Crystal & Case & Method & Remark & Relaxation energy in charge state 0, from the equilibrium geometry of charge state -1 [eV] & S (q = 0, from the q = -1 geometry) & Effective vibrational quantum ħΩ at charge 0 along the generalized coordinate Q between charge states 0 and -1 [meV] & Relaxation energy in charge state -1, from the equilibrium geometry of charge state 0 [eV] & S (q = -1, from the q = 0 geometry) & Effective vibrational quantum ħΩ at charge -1 along the generalized coordinate Q between charge states 0 and -1 [meV] \\
\hline
monoclinic hafnium dioxide & Li at an interstitial site (Li(i)), net spin 1 μB at charge 0 and 0 μB at charge -1 & HISS & one charge is never the lowest (negative U); such values missed their lab check & 0.97 & 31 & 25 & 0.81 & 23 & 27 \\